Computed values

At the r2SCAN level, La2MgP2 [P4/mbm] shows an ε1 at 633 nm of 8.0 and an imaginary permittivity ε″ at 633 nm of 19.